r²SCAN predicts that the BaIr₂PdGa₄ (112̄0) surface [R3̄m, no. 166] (8.5 Å thick film) has an average nearest-neighbor distance of 2.612 Å, a vertical distance between the film's topmost and bottommost nuclei of 6.944 Å and a minimum nearest-neighbour distance of 2.462 Å. r²SCAN predicts that the Fe₄Pt₅ (110) surface [I4/mmm, no. 139] (11.4 Å thick film) has an average nearest-neighbor distance of 2.629 Å, a vertical distance between the film's topmost and bottommost nuclei of 9.576 Å and a minimum nearest-neighbour distance of 2.595 Å. r²SCAN predicts that the (110) surface of Co2Cu5 [I4/mmm] (8.8 Å film) has an average nearest-neighbor distance of 2.463 Å, a vertical distance between the film's topmost and bottommost nuclei of 7.080 Å and a minimum nearest-neighbour distance of 2.392 Å. HSE06 gives the ordered In₀.₈Al₀.₂Sb (100) surface [I4̄m2, no. 119] (9.1 Å thick film) an average nearest-neighbor distance of 2.775 Å, a vertical distance between the film's topmost and bottommost nuclei of 7.647 Å and a minimum nearest-neighbour distance of 2.651 Å.